Computed values

Task: estimate the MACE-MPA-0 (machine-learned potential) result for CdZn4Te5 (I-4m2) (+1% biaxial strain in the (001) plane).
Answer: strain energy per atom 0.927 meV/atom and average in-plane stress (tensile positive) 0.471 GPa

Task: estimate the PET-OMat-S (machine-learned potential) result for BaPb2S3 (P-3m1).
Answer: elastic stiffness coefficient c44 37.28 GPa

Task: estimate the DFT (r2SCAN) result for VZn2Al (P4/mmm).
Answer: density of states within about 0.2 eV of the Fermi energy 0.307 states/eV per atom and mean Fermi velocity ⟨vF⟩ 4.841 10⁵ m/s

Q: What does RPBE give for Pb2RuZrO6 (I4/m)?
A: The calculated bandgap energy is 0.00 eV.

Task: estimate the DFT-PBE result for FeSi-type PtAl.
Answer: mean atomic volume 14.9 A^3/atom

Task: estimate the DFT-PBE result for Sr2IrNiO6 (I4/m) (at 4 gigapascals) (remark: doubtful).
Answer: spin polarization near EF 22.18 %

Q: What does HSE06@PBE give for GeSiC2 (P-6m2) (under uniaxial strain of -1% in the [0001] direction)?
A: The calculated smallest direct gap is 2.303 eV.

Q: What does DFT-PBE give for Ti4AlSiC2 (Pm) (at 5 gigapascals)?
A: The mean atomic volume is 13.1 A^3/atom.

Task: estimate the DFT (r2SCAN) result for Ti3TaNb2C6 (P2/m) (shear strain of +1.5% between the [100] and [001] directions).
Answer: average nearest-neighbor distance 2.183 Å, shortest Ti nearest-neighbour distance 2.177 Å and d_max from Ti to its first coordination shell 2.236 Å

Q: What does MACE-MPA-0 (machine-learned potential) give for IrO2 (P42/mnm) (+0.75% biaxial strain in the (001) plane)?
A: The strain energy per atom is 1.459 meV/atom and the average in-plane stress (tensile positive) is 2.763 GPa.

Task: estimate the DFT-PBEsol result for Rb2SnBrClI4 (I4mm) (remark: doubtful: the gap is so narrow that the bands may be inverted).
Answer: average electron effective mass 0.22 m0

Task: estimate the PBE0 result for alpha-Bi2SeO5 (Aem2) (-0.8% equibiaxial strain in (001)) (remark: doubtful: the step to a band edge, which was taken from another method's bands, may not hold here).
Answer: calculated smallest direct gap 4.638 eV

Task: estimate the rVV10 result for B3N2Sb (P63/mmc) (remark: without LO-TO splitting).
Answer: maximum zone-center phonon frequency (no LO-TO splitting) 1208 1/cm

Q: What does SCAN give for ScAl3N4 (Cm) (on the lattice of GaAl3N4)?
A: The average electron effective mass is 1.10 m0.

Task: estimate the PET-OMAD-S (machine-learned potential) result for TaTi3Si4 (Pmmm) (+0.8% uniaxial strain along [100]).
Answer: mean atomic volume 14.6 A^3/atom

Q: What does WC give for PdAu (Pm-3m)?
A: The density of states within about 0.2 eV of the Fermi energy is 0.636 states/eV per atom, the mean Fermi velocity ⟨vF⟩ is 4.715 10⁵ m/s, the G_VRH is 41.88 GPa, the E_VRH is 116.8 GPa, the elastic stiffness coefficient c11 is 194.8 GPa and the elastic stiffness coefficient c12 is 177.4 GPa.